crystal  space group  system  method  remark  enthalpy of formation [eV/atom]
Hf3TiNi2Si4  Amm2  -  MACE-MPA-0 (machine-learned potential)  -  -0.75
Al3B2P4As  #8  -  DFT (LDA)  doubtful: it includes the strain energy of another functional's geometry  -0.33
Cs2PtF4Br2  #139  -  DFT-HSE06  -  -1.90
Mo5Se8Te2  #8  2D sheet, 1-layer  DFT (LDA)  doubtful: it includes the strain energy of another functional's geometry  -0.53